| crystal | symmetry | system | theory | remark | result |
|---|---|---|---|---|---|
| AlNi | Pm-3m | He bound to the Al vacancy, 7 Al and 7 Ni around He, with one Ni hop giving V_Ni + Ni_Al | RPBE on rescaled r²SCAN geometries | not checked against measurements; the lone vacancy reconstructs, with one Ni atom moved from its own site to a site of Al | binding energy of interstitial He to the vacancy (positive if they attract, without zero-point energy) 2.87 eV; binding energy of interstitial He to the vacancy (positive if they attract, with zero-point energy from r2SCAN) 2.87 eV |
| MgAl2O4 spinel | Fd-3m | Ti on Mg's site | DD-RSH-CAM | - | distance from the Ti atom to its nearest neighbour, O (charge +2) 1.81 Å; displacement of the Ti atom from the lattice site (charge +2) 0.00 Å; distance from the Ti atom to its nearest neighbour, O (charge +1) 1.92 Å; displacement of the Ti atom from the lattice site (charge +1) 0.00 Å; distance from the Ti atom to its nearest neighbour, O (charge 0) 2.03 Å; displacement of the Ti atom from the lattice site (charge 0) 0.00 Å |
| intermediate of the gas-phase ligand exchange Al(CH3)2Cl + Al(N(CH3)2)3 → Al(N(CH3)2)(CH3)2 + Al(N(CH3)2)2Cl | - | singlet state, old and new bonds both present | ωB97X-D3(BJ) | - | Al-Cl distance (bond that the reaction breaks) 2.33 Å; Al-Cl Mayer bond order (bond that the reaction breaks) 0.59; Al-N distance (bond that the reaction breaks) 1.95 Å; Al-N Mayer bond order (bond that the reaction breaks) 0.67; Al-N distance (bond that the reaction forms) 1.95 Å; Al-N Mayer bond order (bond that the reaction forms) 0.65 |
| a Ge dangling bond (backed by two Si and one Ge) near the interface of SiO2 on relaxed Si0.75Ge0.25(001) | - | 0.9 Å into the Si0.75Ge0.25 from interface 1, total charge 0, reaction: Ge• + HCl → Ge-Cl + H | LC-ωPBE | one path at one site in one model; the released atom ends up bonded, not free; an end point may not be fully relaxed; more than one step, with one saddle converged; not checked against measurements | energy of the transition state relative to the neutral dangling bond alone and HCl in the gas 1.56 eV |